Calculated properties

RPBE//rev-vdW-DF2 predicts that HCOOH* → CHOH* + O* on Ru(0001) precovered with 1.3 dmpd nm⁻² (1.59 nm² cell, dmpd: 2,4-dimethylpentadienyl) (remark: an adsorbed state may be short-lived) has a reverse activation barrier from the separately adsorbed products of 0.88 eV.

rev-vdW-DF2 gives dissociation of adsorbed CoCl2 into CoCl* and Cl* on the Co/Si-terminated (100) surface of CoSi at a Cl precoverage of 8.5 nm⁻² (periodic surface cell of 1.17 square nanometres) (remark: this method missed its lab check on clean surfaces' barriers; the surface itself rearranges; the layer rearranges into a higher form than its reference, and a lower one may exist; an adsorbed state may be short-lived; the barrier may be too high, as the path starts above the reactants' lowest state; the products may have a lower form, or attract; only an estimate, as no saddle converged) a reverse activation barrier from the separately adsorbed products of 0.48 eV.